First-principles data

When the reaction N-H* + Sb(OEt)3 → N-Sb(OEt)2* + EtOH (first ligand exchange) on β-Si3N4(0001) surface with 6.0 NH2/nm² and 6.0 NH/nm² (1.50 nm² simulation cell) is calculated with transition-state theory on ωB97M-V//r2SCAN+rVV10 with a CCSD(T) cluster correction (remark: r2SCAN+rVV10 missed its lab check on barriers), the log10 of the rate constant in s⁻¹ from the adsorbed state at 100 °C is 1.1, the log10 of the rate constant in s⁻¹ from the adsorbed state at 200 °C is 3.5, the log10 of the rate constant in s⁻¹ from the adsorbed state at 300 °C is 5.1 and the log10 of the rate constant in s⁻¹ from the adsorbed state at 400 °C is 6.2.
We ran transition-state theory on r2SCAN+rVV10 on the reaction O-H* + LaCp3 → O-La(C5H5)2* + CpH (first ligand exchange) on α-cristobalite SiO2(101) with 4.9 single silanols per nm² (1.63 nm² cell) (remark: this method missed its lab check on barriers; the products lie above the transition state) and found that its log10 of the rate constant (s⁻¹) for reaction from the adsorbed state at 100 °C is 4.5, its log10 of the rate constant (s⁻¹) for reaction from the adsorbed state at 200 °C is 6.2, its log10 of the rate constant (s⁻¹) for reaction from the adsorbed state at 300 °C is 7.3 and its log10 of the rate constant (s⁻¹) for reaction from the adsorbed state at 400 °C is 8.1.
We ran transition-state theory on RPBE//r2SCAN+rVV10 on the reaction Al(CH3)3(g) → Al(CH3)2* + CH3* (dissociative adsorption; Al(CH3)2 goes to the Si rest atom and CH3 to the Si adatom) at an adatom and the nearest rest atom (bare Si and bare Si) on clean Si(111)-(2×2) with adatoms (1.54 nm² simulation cell) (remark: r2SCAN+rVV10 missed its lab check on barriers) and found that its log10 of the rate constant in s⁻¹ from the adsorbed state at 400 °C is 11.0, its log10 of the rate constant in s⁻¹ from the adsorbed state at 600 °C is 11.4 and its log10 of the rate constant in s⁻¹ from the adsorbed state at 800 °C is 11.7.
When the reaction H(g) + CH3* → CH4(g) (abstraction by a radical) at a surface Si atom on otherwise H-saturated 3C-SiC(001)-2×1 slab (H adsorbed on a neighbouring Si atom, 1.52 nm² slab cell) is calculated with transition-state theory on r2SCAN+rVV10 (remark: this method missed its lab check on barriers; a higher saddle may lie on the way; the surface has already gained unpaired spins), the log10 of the rate constant in s⁻¹ from the adsorbed state at 1100 °C is 9.2, the log10 of the rate constant in s⁻¹ from the adsorbed state at 1350 °C is 10.0 and the log10 of the rate constant in s⁻¹ from the adsorbed state at 1600 °C is 10.6.
We ran transition-state theory on RPBE//r2SCAN+rVV10 on the reaction ZnEt* → Zn* + Et* (further dissociation; following ZnEt2 → ZnEt* + Et*; the grafted Zn is bonded to one Ge of the surface) on bare Ge(100) surface with buckled (asymmetric) dimers ordered p(2×2) (1.28 nm² simulation cell) (remark: not checked against measurements) and found that its log10 k (k in s⁻¹) at 100 °C is 1.1, its log10 k (k in s⁻¹) at 200 °C is 3.4, its log10 k (k in s⁻¹) at 300 °C is 4.9 and its log10 k (k in s⁻¹) at 400 °C is 6.0.
When the ligand transfer F* + Al(C2H5)3 → C2H5* + AlF(C2H5)2, which hands C2H5 to a top Al atom (originally bonded to 2 O and 2 F) on amorphous Al2O3 with 7.2 F per nm² (1.11 nm² cell) is calculated with transition-state theory on ωB97M-V//r2SCAN+rVV10 (remark: r2SCAN+rVV10 missed its lab check on barriers; a higher saddle may lie on the way; one patch of a glass that a learned potential made; the products lie above the transition state; the surface is metastable, as it has a lower form), the log10 of the rate constant (s⁻¹) from the adsorbed state at 150 °C is 5.4, the log10 of the rate constant (s⁻¹) from the adsorbed state at 250 °C is 6.7 and the log10 of the rate constant (s⁻¹) from the adsorbed state at 350 °C is 7.6.
When the ligand transfer F* + Zn(C2H5)2 → C2H5* + ZnF(C2H5), which hands C2H5 to a top Hf atom (originally bonded to 6 F) on HfF4 surface with (100) orientation (in-plane supercell area: 1.52 nm2) is calculated with transition-state theory on r2SCAN+rVV10 (remark: this method missed its lab check on barriers; a higher saddle may lie on the way; the barrier may be largely the molecule's release from another site; the products lie above the transition state), the log10 of the rate constant (s⁻¹) from the adsorbed state at 150 °C is 10.9, the log10 of the rate constant (s⁻¹) from the adsorbed state at 250 °C is 11.1 and the log10 of the rate constant (s⁻¹) from the adsorbed state at 350 °C is 11.2.
We ran transition-state theory on RPBE//r2SCAN+rVV10 on the reaction Ga(C2H5)2* → GaC2H5* + H* + C2H4(g) (β-hydride elimination; the group's β H atom goes to a surface Ga atom that is three or more bonds from its site) at two bonded surface atoms (Ga-H and As-Ga(C2H5)2) on otherwise bare GaAs(110) (1.35 nm² simulation cell) (remark: not checked against measurements) and found that its log10 k (k in s⁻¹) at 400 °C is 3.3, its log10 k (k in s⁻¹) at 550 °C is 5.0 and its log10 k (k in s⁻¹) at 700 °C is 6.2.